Computed values

When Ga3NPSb [P3m1] (+1.5% shear strain between [0001] and [11-20]) is calculated with PET-OMat-S (machine-learned potential) (remark: without LO-TO splitting), the highest-frequency Γ mode without LO–TO splitting is 516 cm^-1.
When orthorhombic Ga5AlP4Sb2 [#25] (-1.5% (001) biaxial strain) is calculated with MACE-MPA-0 (machine-learned potential), the mean atomic volume is 23 Å3/atom.
We ran HISS on monoclinic ordered CdGeAs1.5P0.5 [#5] and found that its hole conductivity effective mass (directional harmonic mean) is 0.151 m0 and its formation energy referenced to the I-42d phases of CdGeP2 and CdGeAs2 is 3.118 meV atom⁻¹.
When tetragonal Ru-Ni-Al compound Ru2NiAl3 [#123] is calculated with PBEsol, the mean atomic volume is 13 Å3/atom.
When orthorhombic ordered Hg0.25Zn0.75Se0.25S0.75 [#25] is calculated with HSE06, the highest Gamma-point phonon wavenumber of the calculated cell is 319.9 cm^-1.
When cubic ordered Hg0.75Cd0.25S [#215] is calculated with PBEsol (remark: without LO-TO splitting), the highest-frequency Γ mode without LO–TO splitting is 278 cm^-1.
When orthorhombic ordered GaP0.25As0.25Sb0.5 [#25] (+1.5% uniaxial deformation along [010]) is calculated with LDA, the strain-induced change in total energy is 1.532 meV atom⁻¹ and the stress along the uniaxial loading direction (positive for tension) is 1.395 GPa.
When hexagonal manganese carbodiimide [#187] is calculated with PBEsol+SOC (remark: doubtful: the gap is so narrow that the bands may be inverted), the hole conductivity effective mass (directional harmonic mean) is 0.838 m0.
When cadmium telluride ([001]–[110] shear strain: +1.12%) is calculated with HSE06, the calculated direct gap Eg,dir is 1.488 eV. In the lab, unstrained CdTe (zincblende, F-43m) shows a band gap of 1.43 eV (298 K).
When rutile-type osmium dioxide ([110]–[001] shear strain: +3.6%) is calculated with LDA, the average DOS within approximately ±0.2 eV of the Fermi level is 0.531 states/eV per atom.
We ran PET-OMat-S (machine-learned potential) on monoclinic Cd4MgZnSe5Te [#8] (remark: without LO-TO splitting) and found that its highest-frequency Γ mode without LO–TO splitting is 279 cm^-1.
When rhombohedral KLu2NbO6 (potassium lutetium niobium oxide) [#146] is calculated with r²SCAN, the mean atomic volume is 14 Å3/atom.
We ran PBEsol on tetragonal BeZn4S5 (beryllium zinc sulfide) [#119] and found that its static dielectric constant is 9.
When hexagonal Si3C [#186] is calculated with rev-vdW-DF2, the average DOS within approximately ±0.2 eV of the Fermi level is 0.132 states/eV per atom.
We ran r²SCAN on monoclinic Li2SiTe3 [#9] and found that its hole conductivity effective mass (directional harmonic mean) is 0.514 m0.
When LiBeAs [P4/nmm] (-3% biaxial strain in the (100) plane) is calculated with PBEsol, the strain-induced change in total energy is 12.99 meV atom⁻¹ and the average in-plane stress (tensile positive) is -5.068 GPa.
We ran PET-OMat-S (machine-learned potential) on hexagonal LaRhGe (lanthanum rhodium germanide) [#187] and found that its mean atomic volume is 23 Å3/atom.
When La3ZnN3 [P4/mmm] is calculated with HSE06, the calculated band gap is 0.0 eV.
We ran PBEsol on BeAu2Br4 [I-42m] and found that its average electron effective mass is 0.21 m0.
We ran r²SCAN on chalcopyrite silver aluminum sulfide (+1.2% (001) biaxial strain) and found that its cell parameter a is 5.792 angstrom, its lattice parameter c is 10.15 angstrom, its crystallographic density Dx is 3.880 g cm⁻³, its mean nearest-neighbor separation is 2.339 angstrom, its minimum first-shell coordination distance d_min of Ag is 2.578 angstrom and its distance from silver to the furthest atom in its first coordination sphere is 2.578 angstrom. Experimentally, unstrained AgAlS2 (chalcopyrite, I-42d) has a = 5.707, c = 10.28 Å (298 K) and a density of 3.94 g/cm³.
When tetragonal LaMo2Si2C [#123] is calculated with r2SCAN+SOC, the ΔHf is -0.5 eV/atom.
When CoRh3Se8 [R-3m] is calculated with rVV10, the crystallographic density Dx is 6.539 g cm⁻³, the mean nearest-neighbor separation is 2.458 angstrom, the cell parameter a is 7.217 angstrom, the lattice parameter c is 16.88 angstrom and the mean bond length between the Se site and its 3 nearest neighbours is 2.495 angstrom.
When rhombohedral KYSe2 (potassium yttrium selenide) [#160] is calculated with r²SCAN, the mean atomic volume is 29 Å3/atom.
When orthorhombic ordered In0.75Al0.25P0.75Sb0.25 [#25] (cell parameters taken from In3AlAs3Sb) is calculated with r²SCAN, the lowest optical-branch frequency at the BZ center (negative for an imaginary mode) is 64.03 cm^-1.